Within r2SCAN, Ba2Co4Ge3As in Amm2 is found to have an average QTAIM atomic volume of Ba of 26.2 Å^3, an average QTAIM atomic volume of Co of 14.4 Å^3, an average QTAIM atomic volume of Ge of 23.0 Å^3 and an average QTAIM atomic volume of As of 23.9 Å^3. Within r²SCAN+rVV10, C7H9ClN4O4S in P-1 is found to have an average QTAIM atomic volume of C of 9.7 Å^3, an average QTAIM atomic volume of H of 4.3 Å^3, an average QTAIM atomic volume of O of 16.2 Å^3, an average QTAIM atomic volume of N of 13.3 Å^3, an average QTAIM atomic volume of S of 30.8 Å^3 and an average QTAIM atomic volume of Cl of 5.2 Å^3. Within r2SCAN, ScNiRuIn in Pmmm is found to have an average QTAIM atomic volume of Sc of 10.0 Å^3, an average QTAIM atomic volume of Ni of 15.7 Å^3, an average QTAIM atomic volume of Ru of 20.1 Å^3 and an average QTAIM atomic volume of In of 16.9 Å^3. Pb3AlF9·H2O in P-1 was studied in r2SCAN, where its average QTAIM atomic volume of Pb equals 20.4 Å^3, its average QTAIM atomic volume of Al equals 3.0 Å^3, its average QTAIM atomic volume of O equals 16.2 Å^3, its average QTAIM atomic volume of H equals 1.6 Å^3 and its average QTAIM atomic volume of F equals 13.7 Å^3.